Simulation summary

A Ga atom (neighbours O at 1.86, 1.90 and 1.91 Å; H at 1.67 and 2.05 Å; nearest metal Zn at 3.17 Å; 1.67 Å from the defect) at an O vacancy holding two H (charge 0; as two H on metals; the missing O was bonded to 1 In, 1 Ga and 2 Zn; nearest metals Ga at 1.8 Å, Zn at 2.0 Å, In at 2.2 Å, Zn at 2.3 Å and In at 3.6 Å) in amorphous InGaZnO4 (cooled at 270 K/ps) was studied in LAK on r2SCAN geometries (remark: such values missed their lab check; a learned potential made the glass), where its ⁷¹Ga quadrupole coupling constant (C_Q) equals 22.7 MHz and its electric field gradient asymmetry parameter equals 0.22.